DFT results

Task: estimate the PBEsol result for a Pt substitutional on vanadium in B-V2O5 (on 1 of 8 sublattice sites).
Answer: calculated gap between filled and empty levels 0.065 eV

Task: estimate the r2SCAN+SOC result for CaPt3P [C2/m].
Answer: density of states within about 0.4 eV of the Fermi level 0.399 states/eV per atom

Q: What does HSEsol give for the Cd2Hg2STe3 (11-20) surface [R3m, No. 160] (thickness t = 9.0 Å)?
A: The calculated smallest direct gap is 1.639 eV.

Q: What does TASK give for half-Heusler TaCoSn [F-43m]?
A: The calculated smallest direct gap is 1.938 eV.

Q: What does LDA give for alpha-FeSi2?
A: The density of states within about 0.4 eV of the Fermi level is 0.405 states/eV per atom.

Q: What does r2SCAN give for an Al substitutional on In (site 1 of 5) in In5GaAs4Sb2 [Pmm2, No. 25] (on 1 of 10 sublattice sites)?
A: The substitution energy is -0.32 eV.

Q: What does PBEsol give for Lu substituting for Sc in ScNi2Al2 [P4/nmm] (1 in 8)?
A: The density of states within about 0.4 eV of the Fermi level is 0.667 states/eV per atom.

Q: What does r2SCAN give for a neutral O vacancy (5-fold site) in Cd2SnO4 [Pbam, No. 55] (28-atom supercell, elemental reference states)?
A: The defect formation energy is 3.89 eV.

Task: estimate the HISS+SOC result for the SrTeF6 (100) surface [C2/m, No. 12] (thickness t = 8.9 Å) (remark: doubtful: it includes the strain energy of another functional's geometry).
Answer: surface energy 0.04 J/m²

Task: estimate the LDA result for a neutral P vacancy (next to 3 Al and 1 Ga) in GaAl2P3 [P3m1, No. 156] (24-atom supercell) (remark: doubtful: the moment doesn't fit the electron count, so bands are partly filled on this k-mesh).
Answer: calculated widest gap near the Fermi level 0.528 eV and calculated gap between filled and empty levels 0.000 eV

Q: What does r2SCAN+SOC give for the Y3AuZn2 (11-20) surface [P-3m1, No. 164] (thickness t = 10.0 Å)?
A: The work function is 3.52 eV.

Q: What does LDA give for Ca3Ag3As2P [P-62m, No. 189]?
A: The elastic constant C44 is 49.95 GPa, the highest zone-centre vibration of the computed cell is 253.9 cm⁻¹, the Poisson's ratio (Hill average) is 0.252, the longitudinal speed of sound in a polycrystal is 4.929 km/s, the transverse speed of sound in a polycrystal is 2.836 km/s and the elastic Debye temperature is 348.2 K.

Q: What does MACE-MPA-0 (machine-learned potential) give for a neutral Co-on-Al antisite (next to 8 Al and 4 Co) in Co2Al5 [P63/mmc] (28-atom cell, Co-rich)?
A: The defect formation energy is -0.18 eV.

Q: What does PET-OMAD-S (machine-learned potential) give for an In substitutional on Ga (4-fold site) in Y2Pt4Ga3Si [C222, No. 21] (on 1 of 9 sublattice sites)?
A: The substitution energy is 1.01 eV.

Q: What does PBEsol give for Sc2HfGa [P4/mmm]?
A: The energy of formation is -0.32 eV per atom.

Q: What does MACE-MPA-0 (machine-learned potential) give for neutral Cd on the Sn site in Cd3SnTe4 [I-42m, No. 121] (32-atom supercell, elemental reference states)?
A: The defect formation energy is -0.88 eV.

Q: What does PBEsol give for the (001) surface of ZrGe [Pnma] (8.1 Å film)?
A: The work function is 3.82 eV.

Task: estimate the r2SCAN result for a neutral Rh vacancy (site 2 of 2) in CrMnRh6 [P-6m2, No. 187] (24-atom supercell).
Answer: mean outward shift of the defect site's first shell of neighbours -0.033 Å and largest shift of a host atom 0.056 Å

Q: What does rev-vdW-DF2 give for PbSn2Te3 [Immm, No. 71] (remark: doubtful: it includes the strain energy of another functional's geometry)?
A: The energy of formation is -0.34 eV per atom.

Q: What does PBEsol give for the In2B2PAs3 (010) surface [Cm, No. 8] (thickness t = 5.6 Å)?
A: The electron affinity is 4.93 eV.

Q: What does r2SCAN+rVV10 give for Pb substituting for Mo in scheelite-type BaMoO4 [I41/a] (1 in 4)?
A: The net spin moment of the cell is 2 μB and the largest spin moment on one atom is 0.882 μB.

Task: estimate the EV93 result for a neutral Cu vacancy (site 2 of 3) in Ca2YCu9 [C2/m, No. 12] (36-atom supercell).
Answer: density of states within about 0.4 eV of the Fermi level 0.534 states/eV per atom

Q: What does r2SCAN give for the Ti2In (010) surface [Cmcm, No. 63] (thickness t = 14.4 Å)?
A: The surface energy is 1.50 J/m².

Q: What does PBEsol give for the NbNiSn (110) surface [F-43m, No. 216] (thickness t = 8.4 Å)?
A: The work function is 4.78 eV.